Within DFT (PBEsol), monoclinic TiAl (titanium aluminide) in C2/m, No. 12 is found to have an average volume per atom of 15.9 Å³/atom.
SiGe in P3m1 was studied in r2SCAN meta-GGA, where its average volume per atom equals 21.4 Å³/atom.